{"compound": "otherwise clean InAs(110) surface", "system": "reaction Cl* + H* → HCl(g) (recombinative desorption) at two top atoms that face each other across a trough (In-Cl and As-H), 1.57 nm² surface cell", "method": "transition-state theory on ωB97M-V//r2SCAN+rVV10", "remark": "r2SCAN+rVV10 missed its lab check on barriers; the products lie above the transition state", "log10 of the rate constant in s⁻¹ at 400 °C": 7.4, "log10 of the rate constant in s⁻¹ at 550 °C": 8.3, "log10 of the rate constant in s⁻¹ at 700 °C": 8.9}